{"formula": "Ti substituting for Sc at the coincidence interface of Al3Sc(111) with Ta-terminated WC-type TaN(0001)", "case": "one solute atom per 0.87 nm², matched at 1:4 surface cells, rotated by 0°, TaN strained by -1.6% and -1.6%", "xc": "DFT (r2SCAN)", "remark": "not checked against measurements; an idealized interface, with no sites tried inside the TaN; the host has moments that may be an artifact; the conductor would break within itself first", "free-surface segregation energy from a substitutional site in bulk Al3Sc (negative if bound), solute on the Al3Sc fracture surface [eV]": -0.24}